Calculated properties

With DFT (r2SCAN), we obtain for Au5BO4 (P21/c, no. 14) an E_form of -0.63 eV per atom.
With DFT (r2SCAN), we obtain for Sr2AlIrS5 (Pnma, no. 62) an E_form of -1.44 eV per atom.
Calculations on Ta7Bi (P4/nmm, no. 129) (ISPIN = 1) with r2SCAN+rVV10 yield an E_form of 0.02 eV per atom.
Calculations on Cs6Ba2CaI12 (R-3, no. 148) with DFT (r2SCAN) yield an E_form of -1.88 eV per atom.